a-InGaZnO (In:Ga:Zn = 4:1:1), In atom (bonded to 5 O; 2.91 Å from the defect) at an O vacancy holding two H (charge 0; as two H on metals; the missing O was bonded to 3 In; nearest metals In at 2.1 Å, In at 2.2 Å, In at 2.2 Å, In at 3.0 Å and In at 3.4 Å) by r²SCAN (remark: not checked against measurements; a learned potential made the glass; with the core hole its sign may differ) => initial-state contribution to the In 1s binding energy shift from the average over In atoms in the defect-free film 0.10 eV, initial-state chemical shift of the In 1s XPS binding energy from the same atom's defect-free value 0.04 eV